1. RuCu₃Ga₅ (I-4m2): r²SCAN density of electronic states g(E) within roughly 0.2 eV on either side of the Fermi level 0.421 states/eV per atom
2. LaLiIn₅ (P4/mmm): PBEsol lowest zone-center optical phonon frequency (negative if imaginary) 57.32 cm^-1
3. BeCd₂SSe₂ (Cm): r²SCAN formation enthalpy -0.8 eV per atom
4. Ag2HgSiS4 (Pmn21): PBEsol lowest zone-center optical phonon frequency (negative if imaginary) 24.85 cm^-1, photon energy at which the absorption coefficient reaches 10 μm⁻¹ 2.170 eV, R at 589 nm 28.29 %, optical constant n at 589 nm 3.214, optical constant k at λ = 589 nm 0.410, optical constant n at 193 nm 2.031